Computed values

| compound | symmetry | case | method | remark | result |
|---|---|---|---|---|---|
| Ca2LaInSe3S | Pm | - | MS1 | doubtful: the gap is so narrow that the bands may be inverted | directionally averaged hole effective mass (harmonic mean) 0.488 m_e |
| CdHgZn6Te7Se | Cm | - | DFT-r2SCAN | - | directionally averaged hole effective mass (harmonic mean) 0.271 m_e; E_mix (ref. CdHgZn6Te8 and CdHgZn6Se8, both Cm) 10.04 meV per atom |
| tetragonal BiOCl | P4/nmm | ultrathin sheet, 2L | rSCAN | - | directionally averaged hole effective mass (harmonic mean) 0.712 m_e |
| FrK2NbO4 | I-42m | - | DFT-HSE06 | - | directionally averaged hole effective mass (harmonic mean) 2.833 m_e |
| AcTlSe2 | R-3m | - | BEEF-vdW | - | directionally averaged hole effective mass (harmonic mean) 0.359 m_e |
| SnAu2F8 | P-1 | ultrathin sheet, thickness 1 layer | rVV10 | doubtful | directionally averaged hole effective mass (harmonic mean) 6.909 m_e |
| Al2S2Se | I41md | - | DFT-PBEsol | - | directionally averaged hole effective mass (harmonic mean) 1.839 m_e; Voigt–Reuss–Hill shear modulus 19.48 GPa; VRH-averaged elastic modulus E 47.74 GPa; C11 69.98 GPa; C12 10.35 GPa; C13 13.28 GPa |
| Ba2Sr2SnS5 | Cm | - | DFT-r2SCAN | - | directionally averaged hole effective mass (harmonic mean) 0.444 m_e; median of the energy distribution of optical transitions 5.110 eV |
| AgSbS2 | P2/c | - | DFT-PBEsol | - | directionally averaged hole effective mass (harmonic mean) 0.487 m_e |
| Y4Ag4Se3STe4 | Pm | - | DFT-r2SCAN | - | directionally averaged hole effective mass (harmonic mean) 0.841 m_e; E_mix (ref. YAgSeTe and YAgSTe, both R-3m) 3.370 meV per atom |
| CaMgSn2P4O16 | C2/m | - | r²SCAN+rVV10 | doubtful | directionally averaged hole effective mass (harmonic mean) 2.028 m_e |
| Rh2P2SeS | P21 | - | BEEF-vdW | doubtful | directionally averaged hole effective mass (harmonic mean) 0.423 m_e |
| AcGaF6 | R-3m | - | r²SCAN+D4 | doubtful | directionally averaged hole effective mass (harmonic mean) 2.616 m_e |
| Pt2Te2Se3S5 | P1 | - | DFT-r2SCAN | doubtful: the gap is so narrow that the bands may be inverted | directionally averaged hole effective mass (harmonic mean) 0.704 m_e |
| Ca2MgS3 | Immm | - | r²SCAN+D3(BJ) | - | directionally averaged hole effective mass (harmonic mean) 0.536 m_e |
| Hf2SnGeO8 | I-4m2 | - | DFT-r2SCAN | - | directionally averaged hole effective mass (harmonic mean) 1.557 m_e; E_mix (ref. HfGeO4 and HfSnO4, both I41/amd) 11.28 meV per atom |
| MgZn2HgSeTe3 | Pm | - | DFT-PBEsol | doubtful | directionally averaged hole effective mass (harmonic mean) 0.428 m_e |
| Zn3Sn5O8 | P4mm | - | r²SCAN+rVV10 | - | directionally averaged hole effective mass (harmonic mean) 1.549 m_e |
| Sr2CaBN3 | P4/mmm | - | rev-vdW-DF2 | doubtful | directionally averaged hole effective mass (harmonic mean) 0.627 m_e |
| Si3GeS8 | P1 | - | HSE06+D3(BJ) | - | directionally averaged hole effective mass (harmonic mean) 1.426 m_e |
| NaLi5O6 | R32 | - | OFR2 | - | directionally averaged hole effective mass (harmonic mean) 1.980 m_e |
| SrGeF6 | R-3m | - | DFT (LDA) | - | directionally averaged hole effective mass (harmonic mean) 2.817 m_e |
| CaIn2PbBr6 | R3 | - | DFT-HSE06 | - | directionally averaged hole effective mass (harmonic mean) 2.740 m_e |
| CuCdHgAlS4 | I-4 | - | TASK | - | directionally averaged hole effective mass (harmonic mean) 0.784 m_e |
| GeAs2Te4 | R-3m | ultrathin sheet, 2L | r²SCAN+rVV10 | - | directionally averaged hole effective mass (harmonic mean) 0.225 m_e |
| Zn3Se2Te | I-4m2 | - | r²SCAN+SOC | - | directionally averaged hole effective mass (harmonic mean) 0.233 m_e |
| ZnWN2 | P63/mmc | - | DFT-PBEsol | doubtful: the gap is so narrow that the bands may be inverted | directionally averaged hole effective mass (harmonic mean) 0.653 m_e |
| KAuCl2 | P63/mmc | - | DFT-r2SCAN | doubtful | directionally averaged hole effective mass (harmonic mean) 2.327 m_e |
| Bi2SnO5 | Cmc21 | - | DFT-r2SCAN | doubtful | directionally averaged hole effective mass (harmonic mean) 3.874 m_e |
| LuHOSe | P21/m | - | BEEF-vdW | doubtful | directionally averaged hole effective mass (harmonic mean) 0.774 m_e |
| Re2SSe2Te | P-1 | - | rVV10 | - | directionally averaged hole effective mass (harmonic mean) 0.874 m_e; Voigt–Reuss–Hill shear modulus 28.69 GPa; VRH-averaged elastic modulus E 72.48 GPa; Poisson's ratio (Voigt–Reuss–Hill average) 0.263 |
| TiSiO4 | I41md | - | DFT-PBEsol | - | directionally averaged hole effective mass (harmonic mean) 1.539 m_e; Γ-point frequency of the computational cell's topmost phonon branch 873.5 cm-1 |